Simulation summary

When P-site Sn in SrCuP (space group P6$_3$/mmc) (1 out of 8) is calculated with r²SCAN, the density of states within about 0.4 eV of the Fermi energy is 0.145 states/eV per atom.